Formula & Space group & System & Functional & Remark & Result \\
\hline
NiGeO$_3$ & #155 & R32-ordered, unlike-pair fraction 88% & r2SCAN & not the ground state & harmonic average of the effective mass of holes over crystal directions 1.982 mₑ; maximum local spin moment 1.662 Bohr magnetons; relative energy vs. the R$\bar{3}$ ordering with 25% heteroatomic pairs 62.82 meV per atom \\
C$_{18}$H$_4$Cl$_4$As$_4$S$_4$ & #2 & +3% strain along [001], no Poisson relaxation & rVV10 & doubtful & harmonic average of the effective mass of holes over crystal directions 2.784 mₑ \\